DFT results

Within MACE-MPA-0 (machine-learned potential), the (001) anatase HfO2 surface (7.8 Å film) is found to have a γ_surf of 1.24 J/m^2.
the (11-20) Pb2PF surface in R-3m (8.3 Å film) was studied in r²SCAN, where its electron affinity χ equals 3.51 eV.
A neutral oxygen monovacancy (V_O) (4-fold site) in ordered Sn0.5Si0.5O2 in P-421m (24-atom cell, from the pure elements) was studied in GGA-PBE (remark: doubtful: it includes the strain energy of another functional's geometry), where its formation energy equals 3.25 eV.
the (100) LaNi2P2 surface in I4/mmm (8.0 Å film) was studied in LDA, where its WF equals 4.07 eV.
the (100) YScO3 surface in Pnma (11.5 Å film) was studied in PET-OMat-S (machine-learned potential), where its γ_surf equals 1.18 J/m^2.
Niobium substituting for tungsten (Nb_W) (site 1 of 2) in ordered W0.5Mo0.5S1.5Se0.5 in P3m1 (1 in 6) was studied in PBE+D3(BJ), where its lattice parameter along the a axis equals 3.196 Å, its ⟨dNN⟩ (dopant site, 6-fold coordination) equals 2.495 Å and its lattice volume change on a per-atom basis equals 0.505 %.
A nanosheet of VSnSe4 in C2/m (2 layers) was studied in PBE+D3(BJ), where its average nearest-neighbor distance equals 2.529 Å, its thickness excluding van der Waals radii equals 8.986 Å and its mean interlayer spacing ⟨d⟩ equals 5.808 Å.
Within GGA-PBEsol, a (110) film of W (about 11 Å thick, with Nb for the outermost W) is found to have a density of states within about 0.2 eV of the Fermi energy of 0.668 states/eV per atom.
Within PET-OMat-S (machine-learned potential), InAl4Sb5 in Imm2 is found to have a Debye temperature from elastic constants of 251.4 K.
the (110) ZnCl2 surface in I-42d (8.3 Å film) was studied in SevenNet-l3i5 (machine-learned potential), where its γ_surf equals 0.21 J/m^2.
The (110) surface of tiemannite (HgSe) (11.1 Å film) was studied in HSE, where its calculated VBM–CBM gap equals 0.95 eV. Experiment gives bulk HgSe (F-43m) a band gap of 0.0 eV (zero-gap material).
Within GGA-PBE, a neutral silicon monovacancy (V_Si) (site 3 of 3) in Si3Ge2Sn in Imm2 (30-atom cell) is found to have a calculated energy gap between occupied and unoccupied states of 0.000 eV.
Within MACE-MPA-0 (machine-learned potential), Li8Cd4SnPd3 in Pm-3m is found to have a bulk modulus of 43 GPa.
Within GGA-PBE, the (110) Ni3Zn2Ga surface in P4/mmm (3.9 Å film) is found to have a WF of 4.47 eV.
Ruthenium substituting for iron (Ru_Fe) in L12 Pt3Fe in Pm-3m (12.5% Ru) was studied in PBE+rVV10L (remark: not the ground state; doubtful), where its density of states within about 0.4 eV of the Fermi energy equals 1.071 states/eV per atom, its spin polarization around the Fermi energy equals -30.15 %, its net spin magnetic moment per cell equals 28.29 μ_B and its maximum local spin moment equals 3.266 μ_B.
Aluminum substituting for germanium (Al_Ge) in Ge3N4 in I-43d (1 in 12) was studied in GGA-PBE, where its calculated maximum bandgap in the neighbourhood of the Fermi energy equals 1.874 eV and its calculated energy gap between occupied and unoccupied states equals 0.000 eV.